PBE predicts that CoNi4Si10 in #12 (uniaxial strain ε = -1.5% along [010]) has a DOS within ~0.4 eV of E_F of 0.239 states/eV per atom, an energy relative to the unstrained structure of 1.765 meV per atom and an applied uniaxial stress (σ > 0 for tension) of -2.704 GPa. GFN1-xTB (tight binding) gives NbSi7C8 in #156 ((0001) biaxial strain, ε = +3%) a DOS within ~0.4 eV of E_F of 0.206 states/eV per atom. PBE gives Sn7Si5 in #156 a DOS within ~0.4 eV of E_F of 0.134 states/eV per atom. rSCAN predicts that Ta2Mo2S5Se3 in #6 ((001) biaxial strain, ε = +1%) (remark: doubtful) has a DOS within ~0.4 eV of E_F of 0.428 states/eV per atom.